Computed values

[DFT (r2SCAN)] Y3HfRu4 (P4/mmm): states at the Fermi level = 0.52 per eV per atom
[DFT (r2SCAN)] MgPd2 (C2/m): states at the Fermi level = 0.31 per eV per atom
[DFT (r2SCAN)] Ce3Cu4Ge4 (Immm): states at the Fermi level = 0.65 per eV per atom
[DFT (r2SCAN)] Ca3Ga2 (P4/mbm): states at the Fermi level = 0.65 per eV per atom
[DFT (r2SCAN)] Y3Ni4Si4 (Immm): states at the Fermi level = 0.54 per eV per atom
[DFT (r2SCAN)] Ba2Ni2In3 (C2/m): states at the Fermi level = 0.60 per eV per atom
[DFT (r2SCAN)] Sr3Zn4Ge4 (Immm): states at the Fermi level = 0.26 per eV per atom
[DFT (r2SCAN)] NiSnTe (Pmn2_1): states at the Fermi level = 0.37 per eV per atom
[DFT (r2SCAN)] NaSrFe4As4 (Cmmm): states at the Fermi level = 0.45 per eV per atom
[DFT (r2SCAN)] Rh12GaB6 (Im-3): states at the Fermi level = 0.66 per eV per atom
[DFT (r2SCAN)] Ru (ruthenium) (P6_3/mmc): states at the Fermi level = 1.06 per eV per atom
[r2SCAN+rVV10] InSn2Sb3 (I4/mmm): states at the Fermi level = 0.50 per eV per atom
[r2SCAN+rVV10] La3MgN (Pmmm): states at the Fermi level = 0.98 per eV per atom
[r2SCAN+rVV10] La8Sb4AsTe3 (R-3m): states at the Fermi level = 0.40 per eV per atom
[r2SCAN+rVV10] Pd5IrTe12 (C2/m): states at the Fermi level = 0.39 per eV per atom
[DFT (r2SCAN)] CoIrSn4 (P4/mmm): states at the Fermi level = 0.40 per eV per atom
[DFT (r2SCAN)] Sr3N2 (R-3): states at the Fermi level = 0.029 per eV per atom
[DFT (r2SCAN)] SrPdGa2 (R-3m): states at the Fermi level = 0.54 per eV per atom
[DFT (r2SCAN)] Mn2PdS4 (Fd-3m): states at the Fermi level = 0.32 per eV per atom
[DFT (r2SCAN)] SrLa3Ni8 (R3m): states at the Fermi level = 0.62 per eV per atom
[DFT (r2SCAN)] Y2Rh2Pd (P4/mbm): states at the Fermi level = 0.35 per eV per atom
[DFT (r2SCAN)] SrNiIrSn2 (I-4m2): states at the Fermi level = 0.55 per eV per atom
[DFT (r2SCAN)] LaNiZn3 (Cmcm): states at the Fermi level = 0.56 per eV per atom
[DFT (r2SCAN)] In2Ti3S6 (P-1): states at the Fermi level = 0.30 per eV per atom